DFT results

In<sub>2</sub>AsSeBr (P3m1, No. 156) | a calculation of effective masses (r²SCAN on HSE06's structure, without spin-orbit coupling) (remark: or more) | m<sub>h</sub>* along the heaviest direction 50 m_e
GeAs2S (Pmn21) | r²SCAN+rVV10 | m<sub>h</sub>* along the heaviest direction 1.42 m_e | vertical energy spacing from the valence band edge to the next band below 1.05 eV | smallest vertical gap to the next band up among states near the conduction band edge 1.52 eV | minimum VB1–VB2 splitting over states near the VBM 0.58 eV | average in-plane m<sub>h</sub>* 0.33 m_e